Calculated properties

Within HSE06, defect chalcopyrite cadmium indium telluride (I-4, No. 82) is found to have a theoretical band-gap energy of 1.56 eV. In experiments on it, the band gap is 1.15 eV (293 K, indirect, unpolarized, optical absorption).

CdIn2Se4 (P-42m) (+1% biaxial strain in the (001) plane) was studied in r2SCAN, where its electron effective mass m* equals 0.15 m_0. When unstrained CdIn2Se4 (α, P-42m) is measured, the electron mass is 0.15 m_e (300 K, thermoelectric power).

Within MACE-MPA-0 (machine-learned potential), ScB₃O₆ (C2, No. 5) (remark: without LO-TO splitting) is found to have a highest phonon wavenumber at q = 0 (without LO–TO splitting) of 1413 cm⁻¹.

Within PBEsol, Li2AuSn (F-43m) is found to have an E_form of -0.57 eV atom⁻¹.